Simulation summary

r2SCAN meta-GGA run on InAs in F-43m, in tension along [100], other stresses relaxed (remark: on a k-mesh that may miss the band edges) finished: calculated bandgap under a tensile strain of 0% = 0.00 eV, calculated bandgap under a tensile strain of 1% = 0.00 eV, calculated bandgap under a tensile strain of 2.5% = 0.00 eV, calculated bandgap under a tensile strain of 5% = 0.00 eV, calculated bandgap under a tensile strain of 7.5% = 0.00 eV, calculated bandgap under a tensile strain of 10% = 0.00 eV
RPBE + transition-state theory with r2SCAN vibrations run on Cu3Al in Pmmn, 0.2 at.% excess Al, with the a axis shorter than b (remark: the same calculation in r2SCAN missed its lab check on diffusion in compounds; leaves out a mechanism that could be faster; a lower path may exist) finished: Ea of the formula-unit net-transport diffusivity (not tracer) at 300 °C, ∥ a = 1.56 eV, log10 of the mass-transport (not tracer) diffusion coefficient of whole formula units in cm²/s at 100 °C along the a axis = -23.9, log10 of the mass-transport (not tracer) diffusion coefficient of whole formula units in cm²/s at 300 °C along the a axis = -16.9, log10 of the mass-transport (not tracer) diffusion coefficient of whole formula units in cm²/s at 400 °C along the a axis = -14.7